Computed values

With r2SCAN, we obtain for Ga2MnTi8 (Immm, #71) a magnetization M of 0.00 μ_B/atom. With r2SCAN+rVV10, we obtain for MgLaCa2N (P4/mmm, #123) a magnetization M of 0.00 μ_B/atom. Calculations on Mg4MnSe5 (I-4) with r2SCAN+rVV10 yield a magnetization M of 0.00 μ_B/atom. With r2SCAN, we obtain for Fe19Th5P12 (C2/m, #12) a magnetization M of 0.00 μ_B/atom. With r2SCAN, we obtain for KEuSO4F (P-1, #2) a magnetization M of 0.88 μ_B/atom. Calculations on SnMnNa2S4 (C2, #5) with r2SCAN+rVV10 yield a magnetization M of 0.00 μ_B/atom. With r2SCAN, we obtain for Eu2CuN2 (I4/mmm) a magnetization M of 2.60 μ_B/atom. With r2SCAN, we obtain for Rh4CoFe (P4/mmm, #123) a magnetization M of 0.00 μ_B/atom. With r2SCAN+rVV10, we obtain for MnRbP (P4/nmm, #129) a magnetization M of 0.00 μ_B/atom. Calculations on Ca5Sn4 (Pnma) with r2SCAN yield a magnetization M of 0.03 μ_B/atom. With r2SCAN+U, we obtain for WLuBa2O6 (R-3m, #166) a magnetization M of 0.00 μ_B/atom. Calculations on CrTiMoO6 (P42nm) with r2SCAN+U yield a magnetization M of 0.44 μ_B/atom. Calculations on Mn(VO)2(PO4)2·4H2O (I4/m, #87) with r2SCAN+U yield a magnetization M of 0.00 μ_B/atom. With r2SCAN, we obtain for RbK2PtO4 (I-4m2) a magnetization M of 0.00 μ_B/atom. Calculations on In4TaTi5 (P4/mmm, #123) with r2SCAN yield a magnetization M of 0.00 μ_B/atom. With r2SCAN, we obtain for VNb4Si3 (I4/mcm, #140) a magnetization M of 0.00 μ_B/atom. With r2SCAN+rVV10, we obtain for TaMnTe4 (P2/m, #10) a magnetization M of 0.67 μ_B/atom. Calculations on NiCoMg2Ge2 (Ibam, #72) with r2SCAN yield a magnetization M of 0.00 μ_B/atom. With r2SCAN+U, we obtain for Cr3SbP6O24 (P1, #1) a magnetization M of 0.15 μ_B/atom. Calculations on RuKRb2F6 (C2/m, #12) with r2SCAN yield a magnetization M of 0.10 μ_B/atom. Calculations on Cu2Pt9Mn (P4/mmm, #123) with r2SCAN yield a magnetization M of 0.00 μ_B/atom. With r2SCAN, we obtain for Hg2MgNaF8 (C2/m, #12) a magnetization M of 0.08 μ_B/atom. With r2SCAN, we obtain for CdAg2Cs3F9 (P-3m1, #164) a magnetization M of 0.00 μ_B/atom. Calculations on Gd2RuPt (P4/mmm) with r2SCAN yield a magnetization M of 3.50 μ_B/atom.